compound, symmetry, case, functional, remark, result
rhombohedral KLi2Au3P2, "R-3m, No. 166", -, PBEsol, -, highest zone-center phonon frequency of the computed cell 379.1 cm⁻¹
rhombohedral GeTe, "R-3m, No. 166", "two-dimensional crystal, 4 layers", r2SCAN+SOC, -, D(E) averaged from about 0.2 eV below to about 0.2 eV above EF 0.045 states/eV per atom
trigonal Mn2Ga2Ge (10-10) surface, "P-3m1, No. 164", 3.5 Å film, PBEsol, -, average nearest-neighbor distance 2.449 Å; film thickness measured between the outermost atomic centers 2.324 Å; smallest interatomic separation 2.428 Å
La3ScO6, Amm2, "(010) surface, 14.0 Å film", PBEsol, doubtful: the cell's symmetry or starting geometry may have kept it from a lower structure, ionisation energy 4.61 eV
monoclinic Au3InSbBi (0 0 1) surface, "P21/m, No. 11", 8.8 Å film, HSE06, doubtful: it includes the strain energy of another functional's geometry, specific surface energy 0.36 J m⁻²
rhombohedral KYTe2, "R-3m, No. 166", "antimony substituting for tellurium, 1 in 14", revTPSS, doubtful: it includes the strain energy of another functional's geometry, ΔE_sub 2.38 eV
InBiS, -, "tellurium substituting for sulfur in a sheet, 1 in 12", r2SCAN, -, ionisation energy 5.05 eV
Mn2CrCGe, I4/mcm, "(100) surface, 10.4 Å film", HSE03, -, D(E) averaged from about 0.2 eV below to about 0.2 eV above EF 0.393 states/eV per atom; spin polarization near the Fermi level -8.91 %; highest spin moment of any atom 3.244 μB
Pt4AgCu5, P4/mmm, "(101) surface, 10.8 Å film", HSE06, -, work function Φ 4.85 eV
Ba2OHI, C2/m, "(100) surface, 18.2 Å film", r2SCAN, -, specific surface energy 0.35 J m⁻²
V4TiNbGa4, P4/m, -, rSCAN, -, D(E) averaged from about 0.4 eV below to about 0.4 eV above EF 0.692 states/eV per atom
orthorhombic LaIrIn4, "Pmma, No. 51", -, r2SCAN, -, D(E) averaged from about 0.4 eV below to about 0.4 eV above EF 0.387 states/eV per atom